{"formula": "La5O12Pt2", "sg": "C2/m", "xc": "r2SCAN meta-GGA", "on-site magnetic moment m_Pt [μ_B]": 0.17}
{"formula": "Mo5Si2V", "sg": "P-4m2", "xc": "r2SCAN meta-GGA", "average volume per atom [A^3/atom]": 14}
{"formula": "FMoO2", "sg": "Cm", "xc": "r²SCAN+U", "plasma frequency ω_p [eV]": 3.17, "RMS Fermi velocity [×10⁵ m/s]": 6.69, "λ × ρ_0 [×10⁻¹⁶ Ω m²]": 33.4, "lowest plasma frequency ω_p [eV]": 0.72, "maximum plasma energy ħω_p [eV]": 5.01, "resistivity × MFP along the best axis [×10⁻¹⁶ Ω m²]": 13.7}
{"formula": "K3NpPb2Te6", "sg": "C2/m", "xc": "r²SCAN+rVV10", "average volume per atom [A^3/atom]": 37}